A substitutional Au impurity at the Ga site (Au<sub>Ga</sub>) in zinc-blende gallium arsenide in F-43m (S = 3/2 center, net charge +1, symmetry ~C3v) was studied in PBEsol on HSE06 geometries (remark: the ground state is unsure; not a gapped ground state in this method), where its N↑ − N↓ summed over all As atoms equals 2.13 electrons, its N↑ − N↓ summed over all Au atoms equals 0.37 electrons and its N↑ − N↓ summed over all Ga atoms equals 0.50 electrons.